InAt₃ (space group C2/m, no. 12), 2D sheet, 1L by HSE06+D3 → electron affinity 4.1 eV